Simulation summary

1. orthorhombic Ag2ZnGeS2Se2 [Fmm2]: r2SCAN meta-GGA mass density 5.177 g cm⁻³, mean nearest-neighbor separation 2.369 Å, cell length a 7.628 Å, b 7.873 Å, unit-cell edge length c 12.30 Å, average Zn-site bond length (4 nearest neighbors) 2.424 Å
2. cubic CoRu7 [Fm-3m]: r2SCAN meta-GGA mass density 12.08 g cm⁻³, mean nearest-neighbor separation 2.651 Å, cell length a 7.497 Å, average Ru-site bond length (12 nearest neighbors) 2.651 Å
3. tetragonal PtAu3 [P4/mmm]: r2SCAN meta-GGA mass density 19.30 g cm⁻³, mean nearest-neighbor separation 2.853 Å, cell length a 2.882 Å, unit-cell edge length c 8.141 Å, average Pt-site bond length (12 nearest neighbors) 2.856 Å
4. Zr2PtNiGe2 [R3m]: HSE06 hybrid DFT mass density 8.910 g cm⁻³, mean nearest-neighbor separation 2.556 Å, cell length a 4.248 Å, unit-cell edge length c 20.81 Å, Zr-site bond distance averaged over the first neighbor shell 2.757 Å
5. trigonal LaSc2S3 [P-3m1]: r2SCAN meta-GGA mass density 4.477 g cm⁻³, mean nearest-neighbor separation 2.659 Å, cell length a 3.793 Å, unit-cell edge length c 9.677 Å, average La-site bond length (6 nearest neighbors) 2.924 Å
6. tetragonal Ir2MnGa [P4/mmm]: r2SCAN meta-GGA mass density 15.17 g cm⁻³, mean nearest-neighbor separation 2.615 Å, cell length a 3.036 Å, unit-cell edge length c 6.047 Å, average Mn-site bond length (8 nearest neighbors) 2.647 Å
7. SrPbCl4 [R-3m], 2 + 2 superlattice: DFT (PBEsol) mass density 4.381 g cm⁻³, mean nearest-neighbor separation 2.992 Å, cell length a 4.895 Å, unit-cell edge length c 47.86 Å, mean separation ⟨d⟩ between strontium and its 8 closest neighbors 2.995 Å, mean separation ⟨d⟩ between lead and its 8 closest neighbors 2.996 Å
8. monoclinic ordered TaZr0.5Ti0.5Si [C2/m]: r2SCAN meta-GGA mass density 9.312 g cm⁻³, mean nearest-neighbor separation 2.612 Å, mean separation ⟨d⟩ between titanium and its 8 closest neighbors 2.655 Å, mean separation ⟨d⟩ between zirconium and its 8 closest neighbors 2.691 Å